crystal  space group  system  functional  remark  result
Fr2RbSb  P63/mmc  (0001) surface, 6.0 Å film  mBEEF  doubtful: it includes the strain energy of another functional's geometry  γ_surf 0.1 J m⁻²
cubic IrPTe(001) surface  P213  6.0 Å thin film  PBEsol  -  γ_surf 1.2 J m⁻²
trigonal Rb2NaIrCl6  P-3m1  -  PBEsol  -  bulk elastic modulus 10 GPa
tetragonal Zr4AuGe(101) surface  P4/mcc  8.4 Å thin film  HSEsol  -  workfunction 3.7 eV
orthorhombic GaAlS3(010) surface  Pnma  7.1 Å thin film  vdW-DF2  -  ionization potential 7.0 eV
monoclinic Sc2Ni6Si(001) surface  C2/m  10.7 Å thin film  HSE06  doubtful: it includes the strain energy of another functional's geometry  γ_surf 1.5 J m⁻²
Cd2GeAs4  Pnma  Na substituting for Cd, 1 in 8  r2SCAN  -  cell length a 7.279 angstrom; b-axis length 7.459 angstrom; c lattice constant 12.87 angstrom; average distance from the impurity site to the 4 nearest atoms 2.805 angstrom; volumetric strain based on volume per atom 0.602 %
tetragonal Rb2NiBr4Cl2  I4/mmm  -  ωB97X  -  calculated width of the largest electronic gap close to EF 5.042 eV; calculated gap between the highest occupied and lowest unoccupied levels 5.042 eV
orthorhombic Ti5Sb(010) surface  Cmmm  13.0 Å thin film  LDA  doubtful: it includes the strain energy of another functional's geometry  γ_surf 2.4 J m⁻²
orthorhombic Pd5Si  Cmcm  neutral Pd-site vacancy (V_Pd) (next to 2 Si), 36 atoms/cell  HSE06  -  D(E) averaged from about 0.4 eV below to about 0.4 eV above EF 0.457 states/eV per atom
tetragonal Zr4NbZn5(110) surface  P4/mmm  9.5 Å thin film  r2SCAN  -  D(E) averaged from about 0.2 eV below to about 0.2 eV above EF 0.758 states/eV per atom
NiAs-type AlAs  -  -  PBEsol  doubtful  D(E) averaged from about 0.4 eV below to about 0.4 eV above EF 0.263 states/eV per atom
PuIr2  Fd-3m  Y substituting for Pu, 1 in 8  r2SCAN  -  D(E) averaged from about 0.4 eV below to about 0.4 eV above EF 1.355 states/eV per atom; electron spin polarization in an energy window around EF 61.34 %; net spin magnetisation per cell 33.54 μB; maximum local spin moment 4.995 μB
2H-YCuO2  -  Sb on the Y site (Sb_Y), substitution level 1/8  r2SCAN  -  energy of substitution 7.3 eV
monoclinic WMo4Se10  Cm  Br on the Se site (Br_Se) (site 2 of 10), substitution level 1/20  r²SCAN+D3(BJ)  -  cell length a 13.16 angstrom; b-axis length 3.302 angstrom; c lattice constant 14.85 angstrom; average distance from the impurity site to the 3 nearest atoms 2.634 angstrom; volumetric strain based on volume per atom 0.058 %
orthorhombic In3N2P(100) surface  Imm2  3.7 Å thin film  PBEsol  -  γ_surf 0.8 J m⁻²